{"compound": "zinc-blende Ge₀.₅Si₀.₅", "system": "W dopant on a Ge site, ordered structure, neutral charge state, 2 unpaired electrons", "method": "r²SCAN + T-matrix", "remark": "not checked against measurements; leaves out scattering by the defect's spin or reorientation; the real, disordered material conducts heat much less well", "lowest phonon scattering resonance frequency (sharp or broad) from phase-shift analysis [THz]": 2.3}
{"compound": "α-Ga₂O₃", "space_group": "R-3c", "system": "Ta dopant on a Ga site, net charge +2 e", "method": "PBEsol (partly with r²SCAN force constants) + T-matrix", "remark": "not checked against measurements; the defect's scattering is probably a little low; a charged defect's resonance can depend on the cell's size", "lowest phonon scattering resonance frequency (sharp or broad) from phase-shift analysis [THz]": 2.8}
{"compound": "cubic diamond (C)", "system": "interstitial N atom, net charge -1 e", "method": "r²SCAN + T-matrix", "remark": "not checked against measurements", "lowest phonon scattering resonance frequency (sharp or broad) from phase-shift analysis [THz]": 10}
{"compound": "ZnInGaO₄", "space_group": "R3m", "system": "P dopant on a Ga site, ordered cell, defect charge +2", "method": "r²SCAN + T-matrix", "remark": "not checked against measurements; the defect's scattering is probably a little low; a charged defect's resonance can depend on the cell's size; the real, disordered material conducts heat much less well", "lowest phonon scattering resonance frequency (sharp or broad) from phase-shift analysis [THz]": 4.4}
{"compound": "diamond cubic Si", "system": "interstitial As atom, net charge +1 e", "method": "HSE06 (partly with r²SCAN force constants) + T-matrix", "remark": "not checked against measurements; from a small supercell, whose images affect the defect strongly", "lowest phonon scattering resonance frequency (sharp or broad) from phase-shift analysis [THz]": 2.3}
{"compound": "4H-SiC", "space_group": "P6₃mc", "system": "Ti dopant on a Si site, 4H structure, k site of the Si sublattice, charge-neutral defect", "method": "r²SCAN + T-matrix", "remark": "not checked against measurements", "lowest phonon scattering resonance frequency (sharp or broad) from phase-shift analysis [THz]": 6.3}
{"compound": "wurtzite GaN", "space_group": "P6₃mc", "system": "nitrogen vacancies, net charge +3 e", "method": "PBEsol (partly with r²SCAN force constants) + T-matrix", "remark": "not checked against measurements; the defect's scattering is probably a little low; a charged defect's resonance can depend on the cell's size; a lower structure may have been missed; this charge state may not be the stable one", "lowest phonon scattering resonance frequency (sharp or broad) from phase-shift analysis [THz]": 3.2}
{"compound": "bixbyite In₂O₃", "system": "Pt dopant on an In site, In site with S₆ symmetry, charge state +1", "method": "PBEsol (partly with r²SCAN force constants) + T-matrix", "remark": "not checked against measurements; the defect's scattering is probably a little low; a charged defect's resonance can depend on the cell's size", "lowest phonon scattering resonance frequency (sharp or broad) from phase-shift analysis [THz]": 3.7}
{"compound": "cubic BAs", "system": "Ni dopant on a B site, net charge +1 e", "method": "PBEsol (partly with r²SCAN force constants) + T-matrix", "remark": "not checked against measurements; rough, as its electronic state depends on the k-points; the force constants are rough; sensitive to a small gap between the defect's levels", "lowest phonon scattering resonance frequency (sharp or broad) from phase-shift analysis [THz]": 2.6}